First-principles data

1. trigonal Rb3Li2RhF9 [P-3m1]: DFT (r2SCAN) volume per atom 14.9 Å3/atom
2. orthorhombic Sr2MnSb2 [Pnma]: r²SCAN+rVV10 volume per atom 31.9 Å3/atom